Computed values

r²SCAN with the gap of HSE06, with independent particles gives perovskite gadolinium scandium oxide an extinction coefficient k of the film at 193 nm of 0.17 and a Re(ñ) of the film at 193 nm of 2.79.

r²SCAN+rVV10 gives Ge1 Se2 Te1 Th4 (space group #123) a mean atomic volume of 27.9 Å^3/atom.